triclinic C12H6N4O2S in P-1 by r2SCAN+rVV10 shifted to the HSE06 gap -> refractive index at long wavelengths 1.98, electronic permittivity 3.92, refractive index at 589 nm 2.13, birefringence at long wavelengths 0.654, birefringence at 589 nm 0.821, onset of direct absorption at 1 per μm 2.42 eV
monoclinic Mn3Al4Cr2O12 in C2/m by r2SCAN+U shifted to the HSE06 gap -> refractive index at long wavelengths 1.89, electronic permittivity 3.57, refractive index at 589 nm 1.92, birefringence at long wavelengths 0.044, birefringence at 589 nm 0.048, Abbe number 38
tetragonal Mg2ZrS4 in P4122 by r2SCAN shifted to the HSE06 gap -> refractive index at long wavelengths 2.41, electronic permittivity 5.79, refractive index at 589 nm 2.59, birefringence at long wavelengths 0.005, birefringence at 589 nm 0.006, onset of direct absorption at 1 per μm 2.89 eV
rhombohedral LiSc2TaO6 in R3 by r2SCAN shifted to the HSE06 gap -> refractive index at long wavelengths 1.98, electronic permittivity 3.93, refractive index at 589 nm 2.02, birefringence at long wavelengths 0.053, birefringence at 589 nm 0.057, Abbe number 39
rhombohedral Ba2AcNbO6 in R-3 by r2SCAN shifted to the HSE06 gap -> refractive index at long wavelengths 2.04, electronic permittivity 4.16, refractive index at 589 nm 2.08, birefringence at long wavelengths 0.024, birefringence at 589 nm 0.026, Abbe number 32
orthorhombic Na2PbPa2O7 in Imm2 by r2SCAN shifted to the HSE06 gap + SOC -> refractive index at long wavelengths 1.97, electronic permittivity 3.90, refractive index at 589 nm 2.02, birefringence at long wavelengths 0.052, birefringence at 589 nm 0.052, Abbe number 29
triclinic MgHg2Cl6 in P-1 by r2SCAN+rVV10 shifted to the HSE06 gap -> refractive index at long wavelengths 1.91, electronic permittivity 3.64, refractive index at 589 nm 1.95, birefringence at long wavelengths 0.183, birefringence at 589 nm 0.202, Abbe number 27
monoclinic Na3Tl2NiO6 in C2/m by r2SCAN+U shifted to the HSE06 gap -> refractive index at long wavelengths 2.19, electronic permittivity 4.80, refractive index at 589 nm 2.39, birefringence at long wavelengths 0.324, birefringence at 589 nm 0.470, onset of direct absorption at 1 per μm 2.22 eV
ThCoBi in F-43m by r2SCAN shifted to the HSE06 gap -> refractive index at long wavelengths 4.34, electronic permittivity 18.8, refractive index at 589 nm 4.77, onset of direct absorption at 1 per μm 1.72 eV, theoretical onset above band gap 0.63 eV, onset of direct absorption at 10 per μm 1.79 eV
monoclinic BaAg2NiF6 in P21/c by r2SCAN+U shifted to the HSE06 gap -> refractive index at long wavelengths 1.63, electronic permittivity 2.65, refractive index at 589 nm 1.64, birefringence at long wavelengths 0.011, birefringence at 589 nm 0.013, Abbe number 54
tetragonal MgGeP2 in P-4m2 by r2SCAN shifted to the HSE06 gap -> refractive index at long wavelengths 2.91, electronic permittivity 8.47, refractive index at 589 nm 3.07, birefringence at long wavelengths 0.024, birefringence at 589 nm 0.273, onset of direct absorption at 1 per μm 1.17 eV
CdI2-type MgI2 in P-3m1 by r2SCAN+rVV10 shifted to the HSE06 gap -> refractive index at long wavelengths 2.07, electronic permittivity 4.27, refractive index at 589 nm 2.13, birefringence at long wavelengths 0.034, birefringence at 589 nm 0.040, Abbe number 23